Computed values

Compound & Space group & System & Functional & Remark & Result \\
\hline
Au2Be & I4/mmm & r2SCAN structure & PBEsol + Boltzmann transport with a constant mean free path & not checked against measurements & orbital magnetoresistance with the field perpendicular to the current (three-axis average, field × mean free path = 100 T nm) 1.3 %; orbital magnetoresistance with the field perpendicular to the current (three-axis average, field × mean free path = 1000 T nm) 28 %; relative resistivity change from orbital motion in a longitudinal magnetic field, averaged over three axes at Bℓ = 100 T nm 0.46 %; relative resistivity change from orbital motion in a longitudinal magnetic field, averaged over three axes at Bℓ = 1000 T nm 8.0 % \\
gaseous IrOF2 & - & name: difluorooxoiridium & ωB97X-D3(BJ) & - & harmonic vibrational wavenumber (mode 1 of 6, in increasing order) 159 cm-1; harmonic vibrational wavenumber (mode 2 of 6, in increasing order) 202 cm-1; harmonic vibrational wavenumber (mode 3 of 6, in increasing order) 207 cm-1; harmonic vibrational wavenumber (mode 4 of 6, in increasing order) 680 cm-1; harmonic vibrational wavenumber (mode 5 of 6, in increasing order) 682 cm-1; harmonic vibrational wavenumber (mode 6 of 6, in increasing order) 1098 cm-1 \\
low-density amorphous InGaZnO4 (5.24 g/cm³) & - & Ga atom (neighbours O at 1.84, 1.85 and 1.85 Å; nearest metal Ga at 2.77 Å; 1.82 Å from the defect) at an O vacancy (charge +1; the missing O was bonded to 2 Ga and 1 Zn; nearest metals Ga at 1.6 Å, Ga at 1.8 Å, Zn at 2.0 Å, Zn at 3.1 Å and Ga at 3.7 Å) & r²SCAN & not checked against measurements; a learned potential made the glass; this method's Ga and In couplings were 30 to 70% too small in two measured radicals; the isotropic part lacks core polarization; this form is never the stable one in HSE06 & isotropic average Tr(A)/3 of the ⁶⁹Ga hyperfine tensor 598 MHz; smallest-magnitude principal component of the ⁶⁹Ga HFC tensor 546 MHz; ⁶⁹Ga hyperfine coupling Ayy (intermediate-magnitude principal value) 549 MHz; largest-magnitude principal value of the ⁶⁹Ga hyperfine tensor 698 MHz \\
gas-phase reaction CoH(PF3)4 → CoH(PF3)3 + PF3 & - & - & a collision-limit estimate on ωB97M(2)//PBE0-D3(BJ) with Lindemann falloff & not checked against measurements & upper-limit log10 k (k in s⁻¹) at 300 °C with 100 Pa of N2 as bath gas -1.1 \\
HfO2, tetragonal, S.G. P42/nmc, cation sites 3.12% Sc and 3.12% Nb & - & cell and ions relaxed to zero stress, single Hf30ScNbO64 SQS cell & r²SCAN+rVV10 & - & average Bader charge of Sc 2.14 e; average Bader charge of Hf 2.74 e; average Bader charge of Nb 2.85 e; average Bader charge of O -1.36 e \\
diamond cubic Si & - & B-Na pair (B_{Si}–Na_{i}), charge-state-specific ground-state geometry & HSE & - & relaxation volume ΔV_rel of the 0 charge state -2.4 Å³; biaxial strain coefficient of the formation energy, (001) plane, tensile strain positive, charge state q = 0 18 meV/%; strain derivative of the defect formation energy for uniaxial stress along [110] (tensile strain positive), charge state 0, minimum over defect orientations 0 meV/%; rate of change of the formation energy with uniaxial-stress tensile strain along [110], q = 0, highest value over orientations 17 meV/% \\
4H-SiC & - & substitutional Sn on the C site (Sn_{C}), lattice site of multiplicity 2 and Wyckoff letter b, bonded to 4 Si, bond lengths averaging 1.88 Å & r²SCAN with HSE06 band edges & - & minimum stable charge q_min 0.00 e \\
amorphous SiO2 with a surface Si-CH3 density of 4.1 nm⁻² & - & etch step (*O)2Si(CH3)2 + HF(g) + H2O(g) → (*O)2SiF(CH3) + CH4(g) + H2O(g) (HF replacing CH3, with H2O as the proton's relay), cleavage of the 1.85 Å bond of the Si initially coordinated by O at 1.64 and 1.65 Å and C at 1.84 and 1.85 Å, cell area 1.45 nm² & r²SCAN+rVV10 & not checked against measurements; one patch of a glass that a learned potential made; one site of one small amorphous model & E_coads (both molecules before reaction, negative when bound) -1.03 eV; ΔE_rxn (separated reactants → separated products, best site found) -2.34 eV \\
amorphous In-Ga-Zn oxide (In:Ga:Zn = 3:2:1) & - & O atom (bonded to 1 In and 2 Ga; 3.53 Å from the defect) at an O vacancy (charge +2; the missing O was bonded to 2 In, 1 Ga and 1 Zn; nearest metals Zn at 2.5 Å, In at 2.8 Å, Ga at 2.8 Å, In at 3.3 Å and In at 3.5 Å) & r²SCAN & such values missed their lab check; a learned potential made the glass; includes a lasting rearrangement of the glass & electric quadrupole coupling constant C_Q of the O-17 nucleus 5.25 MHz; asymmetry ηQ of the quadrupole coupling tensor 0.16 \\
gas-phase reaction Hf(OH)3 → Hf(OH)2 + OH & - & - & a collision-limit estimate on ωB97M(2)//PBE0-D3(BJ) & not checked against measurements & log10 of the upper limit to the high-pressure-limit rate constant (s⁻¹) at 200 °C -40.7; log10 of the upper limit to the high-pressure-limit rate constant (s⁻¹) at 300 °C -30.7; log10 of the upper limit to the high-pressure-limit rate constant (s⁻¹) at 400 °C -23.8 \\
bare Cu(111) & - & reaction Hf(NMe2)4 → C8H23HfN4* + H* (by C-H scission; Hf(NMe2)4 = tetrakis(dimethylamido)hafnium) at a full inhibitor layer of hexafluoroacetylacetone (enol) (bound by Hhfac → C5HO2F6* + ½ H2; 2.7 per nm²), less one molecule per cell,, 1.48 nm² cell & r²SCAN+rVV10 & not checked against measurements; an unconfirmed saddle; the inhibitors move aside, over an unknown barrier & transition-state energy relative to the separated reactants -0.65 eV; reaction barrier from the adsorbed state 0.52 eV \\
SiMe3Cl adsorbed on bare monoclinic HfO2(001) & - & coverage 0.95 per nm², intact & RPA+rSE@PBEsol//r²SCAN+rVV10 & not checked against measurements; the surface is metastable, as it has a lower form; at best metastable, as a reacted form is lower in r2SCAN+rVV10; a bond of the surface opens & E_slab+ads − E_slab − E_ads,free -1.34 eV \\
amorphous Al2O3 with 7.2×10¹⁴ OH/cm² & - & reaction [C2H3O2]* + Mo(MeCp)(CO)2(NO) → [C2H3O2]Mo(MeCp)(CO)(NO)* + CO (Mo(MeCp)(CO)2(NO) = dicarbonyl(methylcyclopentadienyl)(nitrosyl)molybdenum) at a full inhibitor layer of acetic acid (bound by AcOH + OH* → C2H3O2* + H2O; 5.4 per nm²), in-plane cell area 1.11 nm² & HSE06-D3(BJ)//r²SCAN+rVV10 & not checked against measurements; from a constrained structure, not a true saddle; one patch of a glass that a learned potential made; the reference layer relaxed to a lower form; the slab has a lower form & transition-state energy relative to the separated reactants 1.06 eV; reaction barrier from the adsorbed state 1.71 eV \\
layered hexagonal (held flat) Al0.67Sc0.33N with La on 16.7% of the cation sites & - & clamped to the wurtzite phase's (0001) plane at -1% biaxial strain, one quasi-random Al24Sc16La8N48 cell & r²SCAN+rVV10 & - & CN_eff(Al) 3.5; mean bond length of aluminum atoms 1.869 Å; CN_eff(Sc) 4.1; mean bond length of scandium atoms 2.084 Å; CN_eff(La) 3.9; mean bond length of lanthanum atoms 2.328 Å \\
amorphous In-Zn mixed oxide with a molar In-to-Zn ratio of 1:2 & - & O atom (bonded to 2 In and 2 Zn; 3.81 Å from the defect) at interstitial H (charge +1; as a hydroxyl; nearest metals Zn at 2.4 Å, Zn at 2.6 Å, Zn at 2.6 Å, In at 2.7 Å and In at 2.8 Å) & r²SCAN & not checked against measurements; a learned potential made the glass; without the cell's charged background, about 0.2 eV higher per unit of positive charge; with the core hole its sign may differ & ΔEB(O 1s, initial state) with respect to the pristine-film O average 0.55 eV; change in the atom's initial-state O 1s binding energy on introducing the defect 0.12 eV \\
aniline adsorbed on bare TiN(111), ending in Ti & - & coverage 1.08 per nm², intact & r²SCAN+rVV10 & the slab's magnetism is unchecked; the slab's magnetism is probably much exaggerated & shortest C-Ti bond length between adsorbate and surface 2.05 Å; shortest N-Ti bond length between adsorbate and surface 2.19 Å; largest change in carbon-carbon bond length on adsorption 0.116 Å; largest change in C–N bond distance upon adsorption 0.070 Å; largest change in C–H bond distance upon adsorption 0.027 Å \\
initially clean Al(111) after adsorption of 1.2 Cl atoms per nm² & - & 0.83 nm² slab cell & r²SCAN+rVV10 & from a provisional projection & average Cl–Al ICOHP of added Cl bonded to 1 Al -6.09 eV; mean BO(Cl–Al) by ICOBI, added Cl bonded to 1 Al 0.73 \\
Ge vacancy (V_Ge) near the interface of a coherent Si0.75Ge0.25 film on Si(001) & - & 0.7 Å into the Si0.75Ge0.25 from interface 1, at a site bonded to 4 Si, Fermi level at the VBM of Si0.75Ge0.25, against Ge & HSE & one site in one model; not checked against measurements & defect formation energy in charge state -2 4.82 eV \\
interstitial hydrogen close to the interface of o-Hf0.5Zr0.5O2(100) with amorphous SiO2 & - & within amorphous SiO2, 2.8 Å off interface 2, attached to 1 O in charge state q = +1, to 1 Si and 1 Zr in charge state q = -1 & HSE & one site in one model; its depth differs with its charge; this method missed its lab check & defect charge transition energy (+1/-1) above the valence band edge of orthorhombic Hf0.5Zr0.5O2 3.72 eV; transition level below conduction band of orthorhombic Hf0.5Zr0.5O2 (+1/-1) 1.85 eV; (+1/-1) charge transition level above the VBM of amorphous SiO2 4.23 eV; trap level (+1/-1) below EC of a-SiO2 3.24 eV \\
the reaction Al(CH3)Br2* → AlBr2* + CH3* on Mo(111) & - & - & harmonic transition-state theory on r²SCAN+rVV10//rev-vdW-DF2 & the same calculation in rev-vdW-DF2 missed its lab check on barriers & log10 of the forward rate constant in s⁻¹ at 200 °C 6.7; log10 of the forward rate constant in s⁻¹ at 300 °C 7.7; log10 of the forward rate constant in s⁻¹ at 400 °C 8.4; log10 of the reverse reaction rate per site in s⁻¹ at unit coverages and 300 °C 8.1; log₁₀ of the surface reaction probability per collision from the gas phase at 300 °C 0.0 \\
amorphous 5:1:3 indium-gallium-zinc oxide & - & In atom (neighbours O at 2.03, 2.05, 2.10 and 2.12 Å; nearest metal In at 3.18 Å; 2.35 Å from the defect) at an O vacancy (charge +1; the missing O was bonded to 4 In; nearest metals In at 2.0 Å, In at 2.3 Å, In at 2.4 Å, In at 2.6 Å and In at 3.7 Å) & HSE06 on r²SCAN geometries & a learned potential made the glass; it may ionize in a larger cell; this form is never the stable one in HSE06 & s-projected atomic spin population (PAW sphere) 0.006 electrons; p-electron spin moment of the atom within its PAW sphere 0.002 electrons; l = 2 spin population in the atom's PAW augmentation sphere 0.002 electrons \\
an adlayer of SiH on Si-terminated Mo5Si3(110) & - & 1.01 nm² cell & r²SCAN+rVV10//rev-vdW-DF2 & not checked against measurements & average formation energy per adsorbate at a coverage of 1.0 nm⁻², relative to gas-phase SiH4 and H2 -0.55 eV; average formation energy per adsorbate at a coverage of 6.0 nm⁻², relative to gas-phase SiH4 and H2 -0.52 eV; average formation energy per adsorbate at a coverage of 8.0 nm⁻², relative to gas-phase SiH4 and H2 -0.44 eV; average formation energy per adsorbate at a coverage of 9.9 nm⁻², relative to gas-phase SiH4 and H2 -0.35 eV; average formation energy per adsorbate at a coverage of 10.9 nm⁻², relative to gas-phase SiH4 and H2 -0.30 eV; average formation energy per adsorbate at a coverage of 11.9 nm⁻², relative to gas-phase SiH4 and H2 -0.22 eV \\
gaseous Re(O)Me & - & name: methyloxorhenium & ωB97M-V//ωB97X-D3(BJ) & - & electronic energy difference E(quintet) − E(triplet) 0.26 eV \\
germanium (100) surface in the 2×1 reconstruction with one chlorine atom at each end of every dimer & - & etch step (*Ge)2(*GeCl)GeCl + NH3(g) → (*Ge)2(*GeCl)Ge(NH2) + HCl(g) (NH3 replacing Cl), A_cell = 1.28 nm² & r²SCAN+rVV10 & this method missed its lab check on barriers; the saddle may be that of another motion & activation energy Ea with respect to the adsorbed reactant state 0.85 eV; transition-state energy relative to the separated reactants 0.43 eV; reverse activation energy from an intermediate 0.09 eV; overall energy barrier (largest increase from any state to a subsequent one, including desorption) 1.03 eV \\
polar orthorhombic (Pca21) HfO2 with Ce on 6.25% of the cation sites & - & (111) film at +3% biaxial strain, one quasi-random Hf30Ce2O64 cell, uniform polarization reversal with oxygen crossing the cation planes, through Pbcm & r²SCAN+rVV10 & - & mean distance moved by the anions relative to the cations 0.807 Å; Z* of an anion averaged over its travel -2.05 e \\
gas-phase dissociative electron attachment e⁻ + MoCl2(PMe3)2 → MoCl2(PMe3)⁻ + PMe3 & - & - & ωB97M-V//ωB97X-D3(BJ) & not checked against measurements; a ground state's spin is unsure & thermochemical reaction threshold ΔE(0 K) 0.62 eV \\
amorphous In-Ga-Zn oxide (In:Ga:Zn = 1:2:1) & - & O atom (bonded to 2 Ga and 1 Zn; 2.97 Å from the defect) at interstitial H (charge -1; as H on metal; nearest metals Zn at 1.6 Å, In at 2.2 Å, Ga at 2.2 Å, Ga at 3.3 Å and Zn at 3.6 Å) & r²SCAN & such values missed their lab check; a learned potential made the glass; usually not the lowest form at this charge; includes a lasting rearrangement of the glass & electric quadrupole coupling constant C_Q of the O-17 nucleus 3.30 MHz; asymmetry ηQ of the quadrupole coupling tensor 0.69 \\
reaction Ru(chd)(CO)3* → Ru(CO)3* + chd* on Ru/Si-terminated CsCl-type RuSi(110) & - & chd: 1,3-cyclohexadiene & r²SCAN+rVV10//rev-vdW-DF2 & the same calculation in rev-vdW-DF2 missed its lab check; the path may rise further; only an estimate, as no saddle converged & activation energy from the adsorbed reactant 0.15 eV; transition-state energy relative to the gas-phase reactant -0.61 eV \\
reaction Al(Me-amd)* → Al* + Me-amd* on Al-terminated θ-CuAl2(001) precovered with 10.9 Al per nm² & - & 1.46 nm² cell, Me-amd: N,N'-dimethylacetamidinate & optB88-vdW//rev-vdW-DF2 & the same calculation in rev-vdW-DF2 missed its lab check on clean surfaces' barriers; the surface itself rearranges; the saddle has no imaginary mode on a rigid slab & activation energy from the adsorbed reactant 0.61 eV \\
gas-phase dissociation Sn(allyl)2⁻ (rearranged) → Sn(allyl)⁻ (rearranged) + allyl & - & - & ωB97M-V//ωB97X-D3(BJ) & not checked against measurements & D(0 K) 1.85 eV \\
reaction Nb(cyclo[CCHCHCHCH])(Cp)* → Nb(Cp)* + cyclo[CCHCHCHCH]* on Si-terminated NbSi2(10-12) & - & - & r²SCAN+rVV10//rev-vdW-DF2 & this method puts whole depositions too far uphill; the surface itself rearranges & reaction energy E_rxn, non-interacting separate adsorbates -0.98 eV \\
an isolated pair of neutral He and Ru atoms & - & lowest electronic state found, relative to the separate atoms & scalar-relativistic CCSD(T) & not checked against measurements & E_int at R = 2.4 Å 0.195 eV; E_int at R = 2.6 Å 0.123 eV; E_int at R = 2.8 Å 0.075 eV; E_int at R = 3 Å 0.044 eV \\